DFT results

Hf5In6Zr (Cmmm) by r2SCAN => unscreened plasma energy of free electrons 5.05 eV, least unscreened plasma energy over polarisations 4.08 eV, lowest plasmon 14.14 eV, sunlight absorbed by an opaque piece 47 %, daylight through a 10 nm film 27 %, width of hyperbolic range 0.00 eV
AlLa2 (Pnma) by r2SCAN => unscreened plasma energy of free electrons 2.13 eV, least unscreened plasma energy over polarisations 1.79 eV, lowest plasmon 11.44 eV, plasmonic quality −ε1/ε2 at 633 nm 0.20, sunlight absorbed by an opaque piece 37 %, daylight through a 10 nm film 18 %
SbSc2Si (Cmcm) by r2SCAN => unscreened plasma energy of free electrons 2.54 eV, least unscreened plasma energy over polarisations 1.75 eV, lowest plasmon 15.99 eV, sunlight absorbed by an opaque piece 52 %, daylight through a 10 nm film 26 %, width of hyperbolic range 0.00 eV
Cu6AlSn (Pmm2) by r2SCAN => unscreened plasma energy of free electrons 7.87 eV, least unscreened plasma energy over polarisations 7.44 eV, lowest plasmon 15.40 eV, plasmonic quality −ε1/ε2 at 633 nm 1.7, sunlight absorbed by an opaque piece 25 %, daylight through a 10 nm film 49 %
Al8Au3Ca3 (C2/m) by r2SCAN => unscreened plasma energy of free electrons 4.09 eV, least unscreened plasma energy over polarisations 3.33 eV, lowest plasmon 13.60 eV, plasmonic quality −ε1/ε2 at 633 nm 0.17, sunlight absorbed by an opaque piece 37 %, daylight through a 10 nm film 20 %
CrNb2V3 (R-3m) by r2SCAN => unscreened plasma energy of free electrons 3.15 eV, least unscreened plasma energy over polarisations 2.93 eV, lowest plasmon 10.22 eV, sunlight absorbed by an opaque piece 38 %, daylight through a 10 nm film 11 %, width of hyperbolic range 0.00 eV
HfNi2Sn2 (P4/nmm) by r2SCAN => unscreened plasma energy of free electrons 3.71 eV, least unscreened plasma energy over polarisations 3.51 eV, lowest plasmon 14.45 eV, sunlight absorbed by an opaque piece 45 %, daylight through a 10 nm film 22 %, width of hyperbolic range 0.00 eV
CaCoP (C2/m) by r2SCAN => unscreened plasma energy of free electrons 1.96 eV, least unscreened plasma energy over polarisations 1.29 eV, lowest plasmon 15.46 eV, sunlight absorbed by an opaque piece 55 %, daylight through a 10 nm film 41 %, width of hyperbolic range 0.00 eV
Ge3Ni12W (P4/mmm) by r2SCAN => unscreened plasma energy of free electrons 2.44 eV, least unscreened plasma energy over polarisations 1.37 eV, lowest plasmon 18.37 eV, plasmonic quality −ε1/ε2 at 633 nm 0.37, sunlight absorbed by an opaque piece 36 %, daylight through a 10 nm film 18 %
Au4InZn2 (R-3m) by r2SCAN => unscreened plasma energy of free electrons 7.47 eV, least unscreened plasma energy over polarisations 6.71 eV, lowest plasmon 10.74 eV, plasmonic quality −ε1/ε2 at 633 nm 2.1, sunlight absorbed by an opaque piece 17 %, daylight through a 10 nm film 27 %
Ca2Au6Ge (Fm-3m) by r2SCAN => unscreened plasma energy of free electrons 6.32 eV, lowest plasmon 10.61 eV, plasmonic quality −ε1/ε2 at 633 nm 0.49, sunlight absorbed by an opaque piece 25 %, daylight through a 10 nm film 27 %, mean interband ε2 from 800 to 2500 nm 29
Ag3BaSr2 (P4/mmm) by r2SCAN => unscreened plasma energy of free electrons 4.20 eV, least unscreened plasma energy over polarisations 4.10 eV, lowest plasmon 6.96 eV, sunlight absorbed by an opaque piece 43 %, daylight through a 10 nm film 41 %, width of hyperbolic range 0.00 eV
Nb5Ru6Zn (Cmmm) by r2SCAN => unscreened plasma energy of free electrons 3.54 eV, least unscreened plasma energy over polarisations 3.31 eV, lowest plasmon 14.85 eV, sunlight absorbed by an opaque piece 40 %, daylight through a 10 nm film 12 %, width of hyperbolic range 0.00 eV
As2CuLa2O2Pt (P-4m2) by r2SCAN => unscreened plasma energy of free electrons 3.65 eV, least unscreened plasma energy over polarisations 0.54 eV, lowest plasmon 1.70 eV, width of clear window above plasmon 0.00 eV, sunlight absorbed by an opaque piece 59 %, daylight through a 10 nm film 67 %
Mo2CoB2 (Immm) by r2SCAN => unscreened plasma energy of free electrons 4.25 eV, least unscreened plasma energy over polarisations 3.65 eV, sunlight absorbed by an opaque piece 41 %, daylight through a 10 nm film 18 %, width of hyperbolic range 0.00 eV, mean interband ε2 from 800 to 2500 nm 43
AgPu2Ru (P4/mmm) by r2SCAN => unscreened plasma energy of free electrons 3.06 eV, least unscreened plasma energy over polarisations 2.74 eV, lowest plasmon 11.59 eV, sunlight absorbed by an opaque piece 41 %, daylight through a 10 nm film 19 %, width of hyperbolic range 0.00 eV
Au6GaSb2 (C2/m) by r2SCAN => unscreened plasma energy of free electrons 4.67 eV, least unscreened plasma energy over polarisations 4.36 eV, lowest plasmon 9.72 eV, plasmonic quality −ε1/ε2 at 633 nm 0.72, sunlight absorbed by an opaque piece 28 %, daylight through a 10 nm film 19 %
Zr2Pt9Cu (P4/mmm) by r2SCAN => unscreened plasma energy of free electrons 4.07 eV, least unscreened plasma energy over polarisations 3.57 eV, sunlight absorbed by an opaque piece 40 %, daylight through a 10 nm film 11 %, width of hyperbolic range 0.00 eV, mean interband ε2 from 800 to 2500 nm 30
Al2Au4YZn (R-3m) by r2SCAN => unscreened plasma energy of free electrons 5.99 eV, least unscreened plasma energy over polarisations 4.82 eV, lowest plasmon 12.48 eV, plasmonic quality −ε1/ε2 at 633 nm 0.71, sunlight absorbed by an opaque piece 28 %, daylight through a 10 nm film 28 %
Ir2PtZn4 (Cmmm) by r2SCAN => unscreened plasma energy of free electrons 4.87 eV, least unscreened plasma energy over polarisations 3.69 eV, lowest plasmon 13.80 eV, plasmonic quality −ε1/ε2 at 633 nm 0.23, sunlight absorbed by an opaque piece 39 %, daylight through a 10 nm film 33 %
P4Rh6Sc (P-6) by r2SCAN => unscreened plasma energy of free electrons 2.05 eV, least unscreened plasma energy over polarisations 1.46 eV, lowest plasmon 22.67 eV, sunlight absorbed by an opaque piece 49 %, daylight through a 10 nm film 21 %, width of hyperbolic range 0.00 eV
CuMg8 (I4/mmm) by r2SCAN => unscreened plasma energy of free electrons 6.84 eV, least unscreened plasma energy over polarisations 6.66 eV, lowest plasmon 11.11 eV, plasmonic quality −ε1/ε2 at 633 nm 2.5, sunlight absorbed by an opaque piece 13 %, daylight through a 10 nm film 22 %
CoRh2Sn (I4/mmm) by r2SCAN => unscreened plasma energy of free electrons 4.64 eV, least unscreened plasma energy over polarisations 4.03 eV, lowest plasmon 17.91 eV, sunlight absorbed by an opaque piece 46 %, daylight through a 10 nm film 26 %, width of hyperbolic range 0.00 eV
F9Li2Rb3Zn (P-3m1) by r2SCAN => unscreened plasma energy of free electrons 0.58 eV, least unscreened plasma energy over polarisations 0.52 eV, lowest plasmon 0.89 eV, width of clear window above plasmon 0.00 eV, sunlight absorbed by an opaque piece 84 %, daylight through a 10 nm film 98 %
CaBi (P4/mmm) by r2SCAN+rVV10 => unscreened plasma energy of free electrons 6.49 eV, least unscreened plasma energy over polarisations 2.37 eV, lowest plasmon 11.48 eV, plasmonic quality −ε1/ε2 at 633 nm 0.17, sunlight absorbed by an opaque piece 35 %, daylight through a 10 nm film 58 %
Ag5F2S (Cm) by r2SCAN => unscreened plasma energy of free electrons 3.04 eV, least unscreened plasma energy over polarisations 0.95 eV, sunlight absorbed by an opaque piece 61 %, daylight through a 10 nm film 51 %, width of hyperbolic range 1.09 eV, mean interband ε2 from 800 to 2500 nm 2.6
Au6BiPd5 (Immm) by r2SCAN => unscreened plasma energy of free electrons 3.89 eV, plasmonic quality −ε1/ε2 at 633 nm 0.55, sunlight absorbed by an opaque piece 33 %, daylight through a 10 nm film 28 %, width of hyperbolic range 0.00 eV, mean interband ε2 from 800 to 2500 nm 58
Cu2RhY (I4/mmm) by r2SCAN => unscreened plasma energy of free electrons 4.07 eV, least unscreened plasma energy over polarisations 4.00 eV, lowest plasmon 12.69 eV, sunlight absorbed by an opaque piece 48 %, daylight through a 10 nm film 22 %, width of hyperbolic range 0.00 eV
La3MgRh (C2/m) by r2SCAN => unscreened plasma energy of free electrons 2.79 eV, least unscreened plasma energy over polarisations 2.42 eV, lowest plasmon 10.77 eV, plasmonic quality −ε1/ε2 at 633 nm 0.40, sunlight absorbed by an opaque piece 39 %, daylight through a 10 nm film 28 %
AsS4Y5 (Immm) by r2SCAN => unscreened plasma energy of free electrons 5.69 eV, least unscreened plasma energy over polarisations 5.10 eV, lowest plasmon 2.40 eV, width of clear window above plasmon 0.00 eV, plasmonic quality −ε1/ε2 at 633 nm 2.8, sunlight absorbed by an opaque piece 32 %
Nb5Ta6W (Immm) by r2SCAN => unscreened plasma energy of free electrons 7.44 eV, least unscreened plasma energy over polarisations 6.80 eV, lowest plasmon 14.09 eV, plasmonic quality −ε1/ε2 at 633 nm 0.20, sunlight absorbed by an opaque piece 32 %, daylight through a 10 nm film 31 %
Ni5PtZn6 (Cmmm) by r2SCAN => unscreened plasma energy of free electrons 6.24 eV, least unscreened plasma energy over polarisations 5.31 eV, lowest plasmon 12.94 eV, plasmonic quality −ε1/ε2 at 633 nm 0.45, sunlight absorbed by an opaque piece 37 %, daylight through a 10 nm film 32 %